| Formula | Space group | Theory | Result |
|---|---|---|---|
| orthorhombic ZnZr2 | Cmcm, #63 | r2SCAN meta-GGA | 44 component of the elastic stiffness tensor in Voigt notation 21.6 GPa; 55 component of the elastic stiffness tensor in Voigt notation 48.2 GPa; 66 component of the elastic stiffness tensor in Voigt notation 59.2 GPa |
| hexagonal Ge2Mn3Sc3Si | P-62m, #189 | r2SCAN meta-GGA | 11 component of the elastic stiffness tensor in Voigt notation 174 GPa; 12 component of the elastic stiffness tensor in Voigt notation 43.8 GPa; 13 component of the elastic stiffness tensor in Voigt notation 62.5 GPa; 33 component of the elastic stiffness tensor in Voigt notation 173 GPa; 44 component of the elastic stiffness tensor in Voigt notation 89.6 GPa |
| orthorhombic Al3RhScSi2Y2 | Amm2, #38 | r2SCAN meta-GGA | 44 component of the elastic stiffness tensor in Voigt notation 73.5 GPa; 55 component of the elastic stiffness tensor in Voigt notation 103 GPa; 66 component of the elastic stiffness tensor in Voigt notation 105 GPa |
| orthorhombic Ba3In9Mg2 | Immm, #71 | r2SCAN meta-GGA | 44 component of the elastic stiffness tensor in Voigt notation 25.0 GPa; 55 component of the elastic stiffness tensor in Voigt notation 21.7 GPa; 66 component of the elastic stiffness tensor in Voigt notation 29.7 GPa |
| orthorhombic Al5BaPt3 | Cmcm, #63 | r2SCAN meta-GGA | 11 component of the elastic stiffness tensor in Voigt notation 177 GPa; 12 component of the elastic stiffness tensor in Voigt notation 72.5 GPa; 13 component of the elastic stiffness tensor in Voigt notation 80.3 GPa; 22 component of the elastic stiffness tensor in Voigt notation 220 GPa; 23 component of the elastic stiffness tensor in Voigt notation 66.6 GPa; 33 component of the elastic stiffness tensor in Voigt notation 154 GPa |
| monoclinic Cu4La3O10Sr | Pm, #6 | r2SCAN meta-GGA | 44 component of the elastic stiffness tensor in Voigt notation 57.3 GPa; 55 component of the elastic stiffness tensor in Voigt notation 77.9 GPa; 66 component of the elastic stiffness tensor in Voigt notation 80.0 GPa; 15 component of the elastic stiffness tensor in Voigt notation 1.8 GPa; 25 component of the elastic stiffness tensor in Voigt notation -1.3 GPa; 35 component of the elastic stiffness tensor in Voigt notation 5.3 GPa |
| ScCoSi2 | Pnma | r2SCAN meta-GGA | 44 component of the elastic stiffness tensor in Voigt notation 115 GPa; 55 component of the elastic stiffness tensor in Voigt notation 84.4 GPa; 66 component of the elastic stiffness tensor in Voigt notation 92.0 GPa |
| tetragonal GeNb2Sb2Si | P-4m2, #115 | r2SCAN meta-GGA | 11 component of the elastic stiffness tensor in Voigt notation 249 GPa; 12 component of the elastic stiffness tensor in Voigt notation 78.4 GPa; 13 component of the elastic stiffness tensor in Voigt notation 77.8 GPa; 33 component of the elastic stiffness tensor in Voigt notation 271 GPa; 44 component of the elastic stiffness tensor in Voigt notation 99.1 GPa; 66 component of the elastic stiffness tensor in Voigt notation 124 GPa |